Ir2ZnSi (P4/mmm) by HISS+SOC => atomic volume 13 Å³ per atom
2H-SnS2 (P-3m1, no. 164) by LDA => atomic volume 22 Å³ per atom
rhombohedral Nb3Mo3PtAl (R3, no. 146) by BEEF-vdW => atomic volume 17 Å³ per atom
CaCu2GeS4 (I222) by PBEsol+D3(BJ) (remark: doubtful: it includes the strain energy of another functional's geometry) => enthalpy of formation -0.8 eV/atom
InSnTe3 (P-31m) by r2SCAN+D3(BJ) => ρ_calc 5.929 g/cc, nearest-neighbor distance averaged over all atoms 2.804 angstrom, a 7.330 angstrom, unit-cell parameter c 7.420 angstrom, average nearest-neighbor distance at the 3-coordinate Te site 2.935 angstrom
orthorhombic BaYAgSTeSe (Cmc21, no. 36) by PET-OMAD-S (machine-learned potential) => atomic volume 27 Å³ per atom
La6MnZnN2 (I4/mmm), -1.2% biaxial strain in the (110) plane by MACE-MPA-0 (machine-learned potential) (remark: without LO-TO splitting) => highest-frequency Γ mode without LO–TO splitting 300 1/cm
orthorhombic Ni5Al3 (Cmmm, no. 65), +2% biaxial strain parallel to (100) by r²SCAN => DOS near E_F (about ±0.2 eV) 0.515 states/eV per atom, total energy per atom referenced to zero strain 4.519 meV per atom, half-trace of the in-plane stress tensor (compression negative) 2.319 GPa
hexagonal Sc3PdGa5 (P-62m, no. 189) by r²SCAN => resistivity ρ at 300 K 29 μΩ-cm
α-PtO2 (P-3m1) by rVV10 => atomic volume 12 Å³ per atom
MgSc2O4 (R3m) by PBEsol => mean long-wavelength refractive index 2.019, signed birefringence (n_ε − n_ω) -0.087
cubic BaSrGa (F-43m, no. 216) by PBEsol => C44 7.92 GPa, isotropically averaged Drude plasma energy 2.511 eV, orientation-averaged ρλ product 24.68 10⁻¹⁶ Ω m², Hill-averaged Poisson ratio 0.272, isotropic aggregate V_P 2.959 km/s, polycrystalline shear wave velocity 1.655 km/s